DFT results

r2SCAN meta-GGA gives a Ga atom (bonded to 5 O; 3.04 Å from the defect) at an O vacancy holding two H (charge 0; as two H on metals; the missing O was bonded to 3 In; nearest metals In at 1.9 Å, In at 2.1 Å, In at 2.3 Å, In at 3.1 Å and Ga at 3.4 Å) in amorphous indium gallium zinc oxide with an atomic ratio of In:Ga:Zn = 2:1:1 (remark: not checked against measurements; a learned potential made the glass; with the core hole its sign may differ) an initial-state Ga 1s binding energy relative to the average for gallium in the defect-free film of 0.19 eV and an initial-state Ga 1s core-level shift (CLS) from the same atom's binding energy in the pristine structure of 0.00 eV.
r2SCAN meta-GGA predicts that a Ga atom (with a share of the trapped electrons; neighbours O at 1.86, 1.91 and 1.92 Å; nearest metal Zn at 2.41 Å; 1.97 Å from the defect) at an O vacancy (charge 0; the missing O was bonded to 2 In, 1 Ga and 1 Zn; nearest metals Zn at 1.7 Å, Ga at 2.0 Å, In at 2.4 Å, In at 2.6 Å and Ga at 3.2 Å) in amorphous indium gallium zinc oxide with an atomic ratio of In:Ga:Zn = 4:1:1 (remark: not checked against measurements; a learned potential made the glass; with the core hole its sign may differ) has an initial-state Ga 1s binding energy relative to the average for gallium in the defect-free film of -0.31 eV and an initial-state Ga 1s core-level shift (CLS) from the same atom's binding energy in the pristine structure of -0.24 eV.
r2SCAN meta-GGA predicts that a Ga atom (with a share of the trapped electrons; neighbours O at 1.84, 1.89 and 1.92 Å; nearest metal Ga at 2.38 Å; 2.28 Å from the defect) at interstitial H (charge -1; as a hydroxyl; nearest metals Ga at 2.3 Å, Ga at 2.4 Å, Ga at 2.6 Å, Ga at 2.7 Å and Zn at 3.1 Å) in gallium zinc oxide (amorphous, 5 Ga per 1 Zn) (remark: not checked against measurements; a learned potential made the glass; metals trap two of the electrons; without the cell's charged background, about 0.2 eV higher per unit of positive charge; with the core hole its sign may differ) has an initial-state Ga 1s binding energy relative to the average for gallium in the defect-free film of -0.27 eV and an initial-state Ga 1s core-level shift (CLS) from the same atom's binding energy in the pristine structure of 0.01 eV.
r2SCAN meta-GGA predicts that a Ga atom (neighbours O at 1.75, 1.78 and 1.83 Å; nearest metal Ga at 3.16 Å; 2.06 Å from the defect) at an O vacancy (charge +2; the missing O was bonded to 2 In and 1 Ga; nearest metals In at 1.7 Å, Ga at 2.1 Å, In at 2.5 Å, Ga at 2.8 Å and Zn at 3.0 Å) in amorphous In-Ga-Zn oxide (In:Ga:Zn = 2:3:1) (remark: not checked against measurements; a learned potential made the glass; includes a lasting rearrangement of the glass; without the cell's charged background, about 0.2 eV higher per unit of positive charge; with the core hole its sign may differ) has an initial-state Ga 1s binding energy relative to the average for gallium in the defect-free film of 1.08 eV and an initial-state Ga 1s core-level shift (CLS) from the same atom's binding energy in the pristine structure of 1.21 eV.
r2SCAN meta-GGA gives a Ga atom (with a share of the trapped electrons; neighbours O at 1.88, 1.91 and 1.98 Å; nearest metal In at 2.63 Å; 1.59 Å from the defect) at an O vacancy holding one H (charge -1; as H on metal; the missing O was bonded to 2 In, 1 Ga and 1 Zn; nearest metals Ga at 1.6 Å, In at 2.1 Å, In at 2.2 Å, Zn at 2.9 Å and Zn at 3.0 Å) in amorphous In-Ga-Zn oxide (In:Ga:Zn = 3:2:1) (remark: not checked against measurements; a learned potential made the glass; it may ionize in a larger cell; metals trap two of the electrons, and in HSE06 such forms are almost never as stable as charge +1; without the cell's charged background, about 0.2 eV higher per unit of positive charge; with the core hole its sign may differ) an initial-state Ga 1s binding energy relative to the average for gallium in the defect-free film of -0.10 eV and an initial-state Ga 1s core-level shift (CLS) from the same atom's binding energy in the pristine structure of -0.14 eV.
r2SCAN meta-GGA predicts that a Ga atom (bonded to 4 O; 3.73 Å from the defect) at an O vacancy holding one H (charge +1; as H on metal; the missing O was bonded to 1 Ga and 3 Zn; nearest metals Ga at 1.7 Å, Zn at 2.0 Å, Zn at 2.1 Å, Zn at 2.6 Å and Zn at 3.4 Å) in amorphous indium gallium zinc oxide with an atomic ratio of In:Ga:Zn = 1:3:6 (remark: not checked against measurements; a learned potential made the glass; without the cell's charged background, about 0.2 eV higher per unit of positive charge; with the core hole its sign may differ) has an initial-state Ga 1s binding energy relative to the average for gallium in the defect-free film of 0.14 eV and an initial-state Ga 1s core-level shift (CLS) from the same atom's binding energy in the pristine structure of 0.10 eV.
r2SCAN meta-GGA gives a Ga atom (bonded to 5 O; 2.89 Å from the defect) at interstitial H (charge +1; as a hydroxyl; nearest metals Ga at 2.5 Å, Ga at 2.6 Å, Ga at 2.8 Å, Ga at 2.9 Å and In at 3.1 Å) in indium gallium oxide (amorphous, 1 In per 2 Ga) (remark: not checked against measurements; a learned potential made the glass; includes a lasting rearrangement of the glass; without the cell's charged background, about 0.2 eV higher per unit of positive charge; with the core hole its sign may differ) an initial-state Ga 1s binding energy relative to the average for gallium in the defect-free film of 0.33 eV and an initial-state Ga 1s core-level shift (CLS) from the same atom's binding energy in the pristine structure of 0.30 eV.
r2SCAN meta-GGA gives a Ga atom (neighbours O at 1.83, 1.84, 1.85 and 1.85 Å; nearest metal Zn at 2.90 Å; 2.33 Å from the defect) at an O vacancy (charge +2; the missing O was bonded to 1 In, 2 Ga and 1 Zn; nearest metals In at 2.0 Å, Ga at 2.3 Å, Zn at 2.4 Å, Ga at 2.4 Å and In at 2.7 Å) in amorphous indium gallium zinc oxide with an atomic ratio of In:Ga:Zn = 1:3:2 (remark: not checked against measurements; a learned potential made the glass; includes a lasting rearrangement of the glass; without the cell's charged background, about 0.2 eV higher per unit of positive charge; with the core hole its sign may differ) an initial-state Ga 1s binding energy relative to the average for gallium in the defect-free film of 0.15 eV and an initial-state Ga 1s core-level shift (CLS) from the same atom's binding energy in the pristine structure of 0.29 eV.
r2SCAN meta-GGA predicts that a Ga atom (neighbours O at 1.84, 1.86 and 1.95 Å; H at 1.56 Å; nearest metal Zn at 2.81 Å; 1.56 Å from the defect) at an O vacancy holding two H (charge 0; as two H on metals; the missing O was bonded to 1 In, 1 Ga and 1 Zn; nearest metals Ga at 1.7 Å, Zn at 2.1 Å, In at 2.3 Å, Ga at 3.3 Å and Ga at 3.7 Å) in amorphous indium gallium zinc oxide with an atomic ratio of In:Ga:Zn = 1:4:1 (remark: not checked against measurements; a learned potential made the glass; with the core hole its sign may differ) has an initial-state Ga 1s binding energy relative to the average for gallium in the defect-free film of 0.30 eV and an initial-state Ga 1s core-level shift (CLS) from the same atom's binding energy in the pristine structure of 0.24 eV.
r2SCAN meta-GGA gives a Ga atom (bonded to 4 O; 3.05 Å from the defect) at an O vacancy (charge +2; the missing O was bonded to 2 Ga and 1 Zn; nearest metals Ga at 3.0 Å, Zn at 3.0 Å, Ga at 3.0 Å, Ga at 3.0 Å and Ga at 3.7 Å) in gallium zinc oxide (amorphous, 1 Ga per 1 Zn) (remark: not checked against measurements; a learned potential made the glass; includes a lasting rearrangement of the glass; without the cell's charged background, about 0.2 eV higher per unit of positive charge; with the core hole its sign may differ) an initial-state Ga 1s binding energy relative to the average for gallium in the defect-free film of 0.33 eV and an initial-state Ga 1s core-level shift (CLS) from the same atom's binding energy in the pristine structure of 0.27 eV.
r2SCAN meta-GGA predicts that a Ga atom (with a share of the trapped electrons; neighbours O at 1.88, 1.90 and 1.94 Å; nearest metal In at 2.86 Å; 1.31 Å from the defect) at an O vacancy (charge 0; the missing O was bonded to 2 In and 2 Ga; nearest metals Ga at 1.3 Å, In at 1.9 Å, In at 2.2 Å, Ga at 2.6 Å and Ga at 3.6 Å) in indium gallium oxide (amorphous, 1 In per 1 Ga) (remark: not checked against measurements; a learned potential made the glass; with the core hole its sign may differ) has an initial-state Ga 1s binding energy relative to the average for gallium in the defect-free film of -0.09 eV and an initial-state Ga 1s core-level shift (CLS) from the same atom's binding energy in the pristine structure of 0.01 eV.
r2SCAN meta-GGA predicts that a Ga atom (bonded to 4 O; 3.73 Å from the defect) at interstitial H (charge -1; as H on metal; nearest metals Ga at 1.7 Å, In at 1.9 Å, In at 2.3 Å, Zn at 3.2 Å and Ga at 3.5 Å) in amorphous indium gallium zinc oxide with an atomic ratio of In:Ga:Zn = 3:1:2 (remark: not checked against measurements; a learned potential made the glass; usually not the lowest form at this charge; without the cell's charged background, about 0.2 eV higher per unit of positive charge; with the core hole its sign may differ) has an initial-state Ga 1s binding energy relative to the average for gallium in the defect-free film of 0.07 eV and an initial-state Ga 1s core-level shift (CLS) from the same atom's binding energy in the pristine structure of -0.34 eV.
r2SCAN meta-GGA predicts that a Ga atom (bonded to 4 O; to 5 O without the defect; 1.99 Å from the defect) at an O vacancy (charge +2; the missing O was bonded to 3 Ga; nearest metals Ga at 1.6 Å, Ga at 2.0 Å, Ga at 2.1 Å, In at 2.9 Å and Ga at 3.6 Å) in indium gallium oxide (amorphous, 1 In per 5 Ga) (remark: not checked against measurements; a learned potential made the glass; without the cell's charged background, about 0.2 eV higher per unit of positive charge; with the core hole its sign may differ) has an initial-state Ga 1s binding energy relative to the average for gallium in the defect-free film of 0.14 eV and an initial-state Ga 1s core-level shift (CLS) from the same atom's binding energy in the pristine structure of 0.20 eV.
r2SCAN meta-GGA predicts that a Ga atom (with a share of the trapped electrons; neighbours O at 1.87, 1.88 and 1.88 Å; nearest metal Ga at 2.40 Å; 2.48 Å from the defect) at an O vacancy holding one H (charge -1; as H on metal; the missing O was bonded to 1 In and 2 Ga; nearest metals Ga at 1.7 Å, Ga at 2.1 Å, Ga at 2.5 Å, In at 3.2 Å and In at 3.4 Å) in amorphous In-Ga-Zn oxide (In:Ga:Zn = 1:2:1) (remark: not checked against measurements; a learned potential made the glass; metals trap two of the electrons, and in HSE06 such forms are almost never as stable as charge +1; includes a lasting rearrangement of the glass; without the cell's charged background, about 0.2 eV higher per unit of positive charge; with the core hole its sign may differ) has an initial-state Ga 1s binding energy relative to the average for gallium in the defect-free film of -0.45 eV and an initial-state Ga 1s core-level shift (CLS) from the same atom's binding energy in the pristine structure of -0.23 eV.
r2SCAN meta-GGA gives a Ga atom (neighbours O at 1.84, 1.86 and 1.89 Å; H at 1.56 Å; nearest metal Zn at 2.77 Å; 1.56 Å from the defect) at an O vacancy with one H 3.8 Å away (charge -1; as H on metal; the missing O was bonded to 2 Ga and 1 Zn; the metals nearest to the vacant site are Zn at 1.7 Å, Ga at 1.8 Å, Zn at 2.1 Å, Zn at 2.4 Å and Zn at 2.8 Å) in amorphous Ga-Zn oxide (Ga:Zn = 1:2) (remark: not checked against measurements; a learned potential made the glass; metals trap two of the electrons, and in HSE06 such forms are almost never as stable as charge +1; without the cell's charged background, about 0.2 eV higher per unit of positive charge; with the core hole its sign may differ) an initial-state Ga 1s binding energy relative to the average for gallium in the defect-free film of -0.20 eV and an initial-state Ga 1s core-level shift (CLS) from the same atom's binding energy in the pristine structure of -0.10 eV.
r2SCAN meta-GGA predicts that a Ga atom (bonded to 4 O; 3.51 Å from the defect) at interstitial H (charge -1; as a hydroxyl; nearest metals Zn at 2.3 Å, Ga at 2.5 Å, Ga at 3.1 Å, Zn at 3.4 Å and Ga at 3.4 Å) in gallium zinc oxide (amorphous, 2 Ga per 1 Zn) (remark: not checked against measurements; a learned potential made the glass; metals trap two of the electrons; without the cell's charged background, about 0.2 eV higher per unit of positive charge; with the core hole its sign may differ) has an initial-state Ga 1s binding energy relative to the average for gallium in the defect-free film of -0.49 eV and an initial-state Ga 1s core-level shift (CLS) from the same atom's binding energy in the pristine structure of -0.13 eV.